Simulation summary

In the lab, unstrained ZnO (zinc blende, F-43m) shows a band gap of 3.27 eV. PBEsol0 gives ZnO [F-43m] (-1.2% uniaxial strain along [001]) a computed E_gap of 3.04 eV.

OFR2 predicts that TiNi3 [Fmmm, #69] has a computed E_gap of 0.00 eV.

PBEsol+U gives Ba2IrNiO6 [Fm-3m, #225] a computed E_gap of 0.00 eV.

rMS-RPBEl gives YGa2AlN4 [Pm, #6] a computed E_gap of 1.41 eV.